1. MoO9W2 (space group P-3m1, no. 164), ε_biax = +1.2% in the (11-20) plane: DFT-PBEsol out-of-plane strain normal to (11-20) -0.954 %
2. C2MoSi (space group P3m1, no. 156), ε_biax = +4.5% in the (11-20) plane: DFT-PBEsol out-of-plane strain normal to (11-20) -3.113 %
3. 21R-carborundum, ε_biax = +1.5% in the (11-20) plane: DFT (LDA) out-of-plane strain normal to (11-20) -0.471 %
4. T2-MgAl2C2 (space group P-3m1), -0.8% biaxial strain in the (11-20) plane: DFT-PBEsol out-of-plane strain normal to (11-20) 0.342 %
5. BIn2Sb3 (space group P-3m1, no. 164), ε_biax = +2% in the (11-20) plane: DFT (r2SCAN) out-of-plane strain normal to (11-20) -1.314 %
6. HgSe2Zn (space group R3m, no. 160), ε_biax = +2.4% in the (11-20) plane: DFT-PBE out-of-plane strain normal to (11-20) -2.001 %
7. LiNbO2 (space group P63/mmc), +0.5% biaxial strain in the (11-20) plane: DFT-PBEsol out-of-plane strain normal to (11-20) -0.185 %
8. C3PbSi2 (space group P63mc, no. 186), ε_biax = -3% in the (11-20) plane: DFT-PBEsol out-of-plane strain normal to (11-20) 1.636 %
9. Ge6SiSn5 (space group P3m1, no. 156), ε_biax = +2% in the (11-20) plane: DFT-PBEsol out-of-plane strain normal to (11-20) -1.321 %
10. BeSiZr (space group P63/mmc, no. 194), ε_biax = -3% in the (11-20) plane: DFT-PBEsol out-of-plane strain normal to (11-20) 1.313 %
11. α-C2SiTi3, ε_biax = +0.75% in the (11-20) plane: DFT-PBE out-of-plane strain normal to (11-20) -0.385 %
12. alpha-trisilicon tetranitride (space group P31c, no. 159), ε_biax = +1.6% in the (11-20) plane: DFT-PBE out-of-plane strain normal to (11-20) -1.002 %
13. Cd2HgMg2Se5 (space group P3m1, no. 156), ε_biax = +3% in the (11-20) plane: DFT-PBE out-of-plane strain normal to (11-20) -2.776 %
14. C2SiW (space group P63mc, no. 186), ε_biax = -3% in the (11-20) plane: DFT-PBEsol out-of-plane strain normal to (11-20) 2.487 %
15. Fe6Ge6Zr (space group P6/mmm, no. 191), ε_biax = +1.2% in the (11-20) plane: DFT (r2SCAN) out-of-plane strain normal to (11-20) -0.534 %
16. In3Ni2 (space group P-3m1, no. 164), ε_biax = +0.5% in the (11-20) plane: DFT-PBEsol out-of-plane strain normal to (11-20) -0.447 %
17. In4YSc3N8 (space group P3m1), -3% biaxial strain in the (11-20) plane: DFT (r2SCAN) out-of-plane strain normal to (11-20) 3.512 %
18. C3HfNZr3 (space group R3m, no. 160), ε_biax = +0.8% in the (11-20) plane: DFT-PBEsol out-of-plane strain normal to (11-20) -0.401 %
19. Al3C4Ti2 (space group P63/mmc, no. 194), ε_biax = +0.5% in the (11-20) plane: DFT-PBE out-of-plane strain normal to (11-20) -0.274 %
20. HfO6Pb2Zr (space group R3m, no. 160), ε_biax = -1.2% in the (11-20) plane: DFT-PBE out-of-plane strain normal to (11-20) 0.908 %
21. HgTe4Zn3 (space group P3m1, no. 156), ε_biax = +1.5% in the (11-20) plane: DFT (r2SCAN) out-of-plane strain normal to (11-20) -1.127 %
22. GeSi3C3Sn (space group P3m1), +2.4% biaxial strain in the (11-20) plane: DFT-PBE out-of-plane strain normal to (11-20) -1.165 %
23. GaAlP2 (space group R3m), +2% biaxial strain in the (11-20) plane: DFT-PBE out-of-plane strain normal to (11-20) -1.001 %
24. Ge3Si (space group R3m, no. 160), ε_biax = +1.2% in the (11-20) plane: DFT-PBEsol out-of-plane strain normal to (11-20) -0.537 %
25. BaO9SnSr2Ti2 (space group P3m1, no. 156), ε_biax = +2% in the (11-20) plane: DFT-PBE out-of-plane strain normal to (11-20) -1.102 %
26. Al2GaIn3Sb6 (space group P3m1, no. 156), ε_biax = -1% in the (11-20) plane: DFT-PBEsol out-of-plane strain normal to (11-20) 0.776 %
27. GeSi (space group P-3m1, no. 164), ε_biax = +2.4% in the (11-20) plane: DFT-PBE out-of-plane strain normal to (11-20) -0.897 %
28. Hf5N6Zr (space group P-6m2, no. 187), ε_biax = -2.4% in the (11-20) plane: DFT-PBE out-of-plane strain normal to (11-20) 1.340 %
29. In5P2Sb3 (space group R3m, no. 160), ε_biax = -1.5% in the (11-20) plane: DFT-PBEsol out-of-plane strain normal to (11-20) 1.209 %
30. Al2Ga3InN3P3 (space group P31m, no. 157), ε_biax = +1.5% in the (11-20) plane: DFT-PBE out-of-plane strain normal to (11-20) -1.230 %
31. Ni6AuHg (space group P-6m2), +1.5% biaxial strain in the (11-20) plane: DFT-PBEsol out-of-plane strain normal to (11-20) -1.451 %
32. SnTi6Zn (space group P-6m2, no. 187), ε_biax = -0.5% in the (11-20) plane: DFT-PBEsol out-of-plane strain normal to (11-20) 0.492 %